Q: What does MACE-MPA-0 (machine-learned potential) give for NbRuNiAl [#99]?
A: The volume is 14 Å³/atom.

Q: What does PET-MAD-S 1.6 (machine-learned potential) give for ordered Ge2Te0.5Se0.5S2 [#1] (remark: doubtful: it relaxed to a cell whose proportions differ from the given one's by over 8%)?
A: The volume is 34 Å³/atom.

Q: What does MS-PBEl give for AgIn [#11]?
A: The volume is 21 Å³/atom.

Q: What does PET-OMat-S (machine-learned potential) give for PbGe2 [#8]?
A: The volume is 30 Å³/atom.

Q: What does rSCAN give for K2AuI [#225]?
A: The volume is 35 Å³/atom.

Task: estimate the HSE06 result for LaPtPb3 [#107].
Answer: volume 28 Å³/atom

Task: estimate the GFN1-xTB (tight binding) result for CuPt-ordered Ga0.5Al0.5As ((0001) in-plane biaxial strain of +0.75%).
Answer: volume 23 Å³/atom

Q: What does HSE06 give for HfSn2O6 [#162]?
A: The volume is 12 Å³/atom.